First-principles data

GaP(001)-2×2:H, neutral Se atom on P's site, one H on each dimer, 1.18 nm² cell by rev-vdW-DF2//r2SCAN+rVV10 (remark: r2SCAN+rVV10 missed its lab check; includes a rearrangement of the surface) => segregation energy from the ninth atomic layer to the top atomic layer (a covered site) (negative if favourable) -0.40 eV, segregation energy from the ninth atomic layer to the top atomic layer (a threefold site next to one anion) (negative if favourable) -1.02 eV